PBE+D3(BJ) gives Si(P) in InVP2Br2 (P-6m2, hexagonal) (25% Si) a density of states within about 0.4 eV of the Fermi energy of 0.600 states/eV per atom.
LDA predicts that a CoNi2(0001) slab (P-3m1, trigonal) (12.0 Å film) has a net spin moment of 1.02 μ_B/atom.
PBEsol predicts that a rock-salt yttrium mononitride(001) slab (14.6 Å film) has a specific surface energy of 1.12 J/m^2.
PBE+D3(BJ) gives trigonal selenium (P3221, trigonal) an electron band mass of 0.09 m₀.